Simulation summary

BaInIO6 (P312, no. 149) was studied in DFT (r2SCAN), where its energy above hull equals 0.0 meV/atom, its cohesive energy equals 4.05 eV/atom, its density equals 5.42 g/cm³ and its formation energy with spin-orbit coupling equals -1.513 eV/atom.